DFT results

When Mn3NiO12Y4 (#2) is calculated with r²SCAN+U, the net magnetic moment μ is 0.65 μB/atom.
When CaYTeSe (R3m) is calculated with r²SCAN+rVV10, the elastic modulus c11 is 108 GPa, the elastic modulus c12 is 29.0 GPa, the elastic modulus c13 is 44.0 GPa, the elastic modulus c33 is 94.9 GPa, the elastic modulus c44 is 52.1 GPa and the elastic modulus c14 is 19.9 GPa.
We ran r2SCAN meta-GGA on Ba4CuGa4 (#137) and found that its Ba 5d partial density of states at the Fermi level per eV per Ba atom is 0.36, its Cu 3d partial density of states at the Fermi level per eV per Cu atom is 0.023, its Ga 4s partial density of states at the Fermi level per eV per Ga atom is 0.007 and its Ga 4p partial density of states at the Fermi level per eV per Ga atom is 0.12.
When MnNaSb (#129) is calculated with r2SCAN meta-GGA, the modulus of the manganese nuclear quadrupole coupling e²Qq/h is 7.98 MHz, the Mn NQR frequency ν_NQR (highest line) is 2.39 MHz, the main component V_zz of the EFG tensor at Sb is -2.21 ×10²¹ V/m², the Sb quadrupolar asymmetry parameter η_Q is 0.00, the modulus of the antimony nuclear quadrupole coupling e²Qq/h is 29.0 MHz and the Sb NQR frequency ν_NQR (highest line) is 8.71 MHz.
When AlCl6V (#15) is calculated with r²SCAN+U+rVV10 shifted to the HSE06 gap, the n (λ = 589 nm, E at 14° to c) is 1.85, the index of refraction at 589 nm along a principal axis tilted 17° from a is 1.92 and the n(589 nm, E nearly ⊥ ac) is 1.93.
We ran r²SCAN+rVV10 on As6Eu5Sn2 (#55) and found that its electron occupation of the 5d subshell per europium atom is 1.5, its electron occupation of the 4f subshell per europium atom is 6.9, its occupied Eu 4f band centre relative to E_F is -0.37 eV, its electron occupation of the 5s subshell per tin atom is 1.2, its occupied Sn 5s band centre relative to E_F is -8.74 eV and its electron occupation of the 5p subshell per tin atom is 2.2.
When CCa2Ge2Ru2 (#12) is calculated with r2SCAN meta-GGA, the bulk resistivity times mean free path along the axis where the product is largest is 67.5 ×10⁻¹⁶ Ω m².
We ran r2SCAN meta-GGA on Ta9O21(AsO4) (I-4) and found that its electron occupation of the 2p subshell per oxygen atom is 4.9 and its VBM-referenced center of mass of the occupied O 2p partial DOS is -2.48 eV.
When TiVW4 (C2/m) is calculated with r2SCAN meta-GGA, the formation enthalpy is -0.07 eV/atom.
When KH3Cl4 (R-3c) is calculated with r2SCAN meta-GGA, the mean K Bader volume is 22.3 Å3, the mean H Bader volume is 3.3 Å3 and the mean Cl Bader volume is 34.5 Å3.
We ran r²SCAN+rVV10 on Cl6CsNaNb (#163) and found that its net magnetic moment μ is 0.11 μB/atom.
We ran r2SCAN meta-GGA on Ag2F5Pd (#71) and found that its E_hull is 7 meV per atom, its energy of cohesion is 3.14 eV/atom and its density is 6.14 g/cm3.